Calculated properties

Si2H2Cl4 (space group P21/c), at 4 GPa / rVV10 / frequency of the lowest Γ-point optical mode (negative values denote imaginary frequencies) 56.53 cm^-1
YScSe (space group P4/nmm, no. 129) / DFT (PBEsol) / frequency of the lowest Γ-point optical mode (negative values denote imaginary frequencies) 110.0 cm^-1
HfInSn (space group Cmcm) / PET-MAD-S 1.6 (machine-learned potential) / frequency of the lowest Γ-point optical mode (negative values denote imaginary frequencies) 50.04 cm^-1
MgMn3SSe3 (space group P3m1, no. 156) / DFT (PBEsol) / frequency of the lowest Γ-point optical mode (negative values denote imaginary frequencies) 29.12 cm^-1
Sc2GaAlN4 (space group I-4), -3% uniaxial strain along [110] / DFT (PBEsol) / frequency of the lowest Γ-point optical mode (negative values denote imaginary frequencies) 206.9 cm^-1 / ⟨ε∞⟩ 6.248 / polarization-averaged long-wavelength refractive index 2.499
IrPdSi (space group P4/nmm, no. 129) / SevenNet-l3i5 (machine-learned potential) / frequency of the lowest Γ-point optical mode (negative values denote imaginary frequencies) 16.85 cm^-1
Nb3Ru4Ni (space group I4/mmm, no. 139) / DFT (PBEsol) / frequency of the lowest Γ-point optical mode (negative values denote imaginary frequencies) -75.44 cm^-1
Pt3Rh2CuAl6 (space group Cmmm, no. 65) / PET-OMat-S (machine-learned potential) / frequency of the lowest Γ-point optical mode (negative values denote imaginary frequencies) 70.22 cm^-1
MgZrRhIn (space group F-43m, no. 216) / DFT (PBEsol) / frequency of the lowest Γ-point optical mode (negative values denote imaginary frequencies) 144.2 cm^-1
K2N2Cl (space group C2/m, no. 12) / PET-OMAD-S (machine-learned potential) / frequency of the lowest Γ-point optical mode (negative values denote imaginary frequencies) 101.5 cm^-1
Ti3NP (space group I4/mcm, no. 140) / DFT (PBEsol) / frequency of the lowest Γ-point optical mode (negative values denote imaginary frequencies) -61.19 cm^-1
MgScGa6 (space group P4/mmm, no. 123) / PET-OMat-S (machine-learned potential) / frequency of the lowest Γ-point optical mode (negative values denote imaginary frequencies) 65.13 cm^-1
Sc2SnSe (space group Cmcm, no. 63) / PET-MAD-S 1.6 (machine-learned potential) / frequency of the lowest Γ-point optical mode (negative values denote imaginary frequencies) 39.89 cm^-1
Zr3Pb3C4Ge2 (space group Pmm2, no. 25) / PET-OMAD-S (machine-learned potential) / frequency of the lowest Γ-point optical mode (negative values denote imaginary frequencies) -63.70 cm^-1
Zr3Ni4Ge4 (space group Immm, no. 71) / SevenNet-l3i5 (machine-learned potential) / frequency of the lowest Γ-point optical mode (negative values denote imaginary frequencies) 63.76 cm^-1
BaCuSO6 (space group P312, no. 149) / MACE-MPA-0 (machine-learned potential) / frequency of the lowest Γ-point optical mode (negative values denote imaginary frequencies) 82.03 cm^-1